crystal; symmetry; case; method; remark; result; observed
BAl3P3As; Pmm2; -; DFT-PBEsol; -; "hole mass (harmonic mean over directions) 0.307 m_e; shear modulus (Hill average) 51.11 GPa; Young's modulus (Hill average) 129.8 GPa; Poisson's ratio (Hill average) 0.270; Vickers hardness (empirical estimate) 7.718 GPa"; -
Zn2Sn2As3Sb; C2; -1.6% biaxial strain in the (001) plane; PET-MAD-S 1.6 (machine-learned potential); -; lowest optical phonon at the zone centre (negative if imaginary) 64.17 cm⁻¹; -
ScPdCuSn; F-43m; -; DFT-PBEsol; -; bulk modulus 128 GPa; -
MgBeSe2; Cm, no. 8; -; LAK; doubtful: it includes the strain energy of another functional's geometry; formation energy -1.08 eV per atom; -
In5Zn; C2/m, no. 12; -; DFT-HSE06; doubtful: it relaxed to a cell whose proportions differ from the given one's by over 8%; calculated band gap 0.00 eV; -
ordered Hf0.75Zr0.25Se2; P-3m1, no. 164; at 2 GPa; rVV10; without LO-TO splitting; highest zone-center phonon 254 cm⁻¹; -
CdZn5S4Se2; P3m1, no. 156; shear strain of +3.38% between the [11-20] and [1-100] directions; WC; -; "energy relative to the unstrained cell 1.851 meV/atom; shear stress 0.850 GPa"; -
L12 TiIr3; -; under biaxial strain of +1% in the (001) plane; DFT-HSE06; -; "density of states within about 0.2 eV of the Fermi level 0.499 states/eV per atom; mean Fermi velocity 5.636 10⁵ m/s; energy relative to the unstrained cell 4.721 meV/atom; mean in-plane stress, positive in tension 5.340 GPa"; -
Cu2Al2S3Te; C2; -; DFT-r2SCAN; -; static dielectric constant 8.8; -
BaTiN2; P4/nmm, no. 129; -; PBEsol+SOC; -; calculated smallest direct gap 0.703 eV; -
RhIr3; Cmmm, no. 65; -; DFT-HSE06; -; formation energy -0.01 eV per atom; -
Sr2AgAuPd2Si4; C222; -; DFT-PBEsol; -; elastic Debye temperature 326.6 K; -
La2Au4ZnGaIn2; C222, no. 21; -; PBEsol+SOC; -; density of states within about 0.2 eV of the Fermi level 0.552 states/eV per atom; -
LuHf2Ir3Co3In3; Imm2, no. 44; -; DFT-PBEsol; not the ground state; volume 16.1 Å³ per atom; -
TaNb2Mo3; Cmmm, no. 65; -; PET-OMat-S (machine-learned potential); -; volume 16.9 Å³ per atom; -
GeSiO4; Cmmm; -; WC; -; calculated smallest direct gap 2.875 eV; -
LaCoSn5; P4/mmm, no. 123; -; PET-OMat-S (machine-learned potential); -; "elastic constant C44 20.23 GPa; Poisson's ratio (Hill average) 0.323; longitudinal speed of sound in a polycrystal 3.540 km/s; transverse speed of sound in a polycrystal 1.811 km/s; elastic Debye temperature 208.1 K"; -
Ba2CuO3; Immm, no. 71; under biaxial strain of +0.75% in the (001) plane; PBEsol+DMFT; -; "largest lasting moment of a d shell in the paramagnet 0.049 μB; largest instantaneous moment of a d shell 0.684 μB; mass enhancement of the quasiparticles 1.184"; -
Y3Al; Pm-3m, no. 221; -; DFT-PBEsol; -; formation energy -0.20 eV per atom; -
Cs2NaZnF6; Fm-3m, no. 225; at 4 GPa; HSEsol; without LO-TO splitting; highest zone-center phonon 448 cm⁻¹; -
AgGaSTe; I212121, no. 24; -; r2SCAN+SOC; -; formation energy -0.46 eV per atom; -
ordered In0.25Al0.75P0.5As0.5; P3m1, no. 156; -; DFT-HSE06; -; calculated smallest direct gap 2.424 eV; -
ZrZn7; Fm-3m, no. 225; -; DFT-HSE06; -; volume 16.6 Å³ per atom; -
aluminum antimonide; -; under biaxial strain of +1.5% in the (110) plane; DFT-PBEsol; -; lowest optical phonon at the zone centre (negative if imaginary) 301.6 cm⁻¹; -
Rh2CdCu3; Cmmm, no. 65; -; DFT-r2SCAN; -; "density 10.40 g/cm³; mean distance to the nearest neighbour 2.603 Å; lattice constant a 3.880 Å; lattice constant b 11.61 Å; lattice constant c 3.608 Å; mean distance from the Cu site to its 12 nearest neighbours 2.679 Å"; -
InPS; P21/m, no. 11; -; HISS; -; calculated band gap 0.00 eV; -
MgZrSiO5; Cc; -; MACE-MPA-0 (machine-learned potential); -; volume 12.8 Å³ per atom; -
Na3InP2; Ibam, no. 72; under biaxial strain of -3% in the (001) plane; DFT-r2SCAN; without LO-TO splitting; highest zone-center phonon 300 cm⁻¹; -
MgYCo4; F-43m; -; PET-OMat-S (machine-learned potential); -; "shear modulus (Hill average) 33.56 GPa; Young's modulus (Hill average) 91.36 GPa; elastic constant C11 143.9 GPa; elastic constant C12 92.33 GPa; elastic constant C44 40.05 GPa; Poisson's ratio (Hill average) 0.361"; -
La6Sb3Se2S; C2/m; -; CHGNet 0.3.0 (machine-learned potential); without LO-TO splitting; highest zone-center phonon 168 cm⁻¹; -
HfMgB4; P6/mmm; 1 + 1 superlattice; MACE-MPA-0 (machine-learned potential); -; "elastic constant C44 70.20 GPa; Poisson's ratio (Hill average) 0.191; longitudinal speed of sound in a polycrystal 6.711 km/s; transverse speed of sound in a polycrystal 4.147 km/s; elastic Debye temperature 639.1 K"; -
calcium oxide; -; under biaxial strain of -3% in the (111) plane; DFT-r2SCAN; -; "lattice constant a 4.742 Å; density 3.498 g/cm³; mean distance to the nearest neighbour 2.371 Å; shortest distance from Ca to its first shell of neighbours 2.371 Å; longest distance from Ca to its first shell of neighbours 2.371 Å; strain normal to the (111) plane 1.757 %"; "unstrained CaO (Fm-3m): density 3.32 g/cm³ (293 K, approximate); unstrained CaO (cubic, Fm-3m): a = 4.81 Å (powder, 298 K, X-ray diffraction)"